Simulation summary

HSE06 run on BiP (P21/m), at 0.5 GPa (remark: doubtful: it includes the strain energy of another functional's geometry) finished: H − H(C2/m) = 40.95 meV/atom
MACE-MPA-0 (machine-learned potential) run on NbWMo (Cmme), at 16 GPa finished: H − H(C2/m) = -3.05 meV/atom